With r2SCAN, we obtain for potassium trifluoroargentate(II) (KAgF3) [I4/mcm] a total magnetic moment per atom of 0.00 μ_B/atom.